Mg(NO3)2 (space group No. 164) by HSE06 → calculated band gap 3.89 eV
CsZnSbTe3 (space group No. 63) by HSE06 → calculated band gap 0.17 eV
Ba8ZnGe2 (space group No. 12) by r²SCAN → calculated band gap 0.00 eV
NpSe2BrCl (space group P-1) by HSE06 → calculated band gap 1.61 eV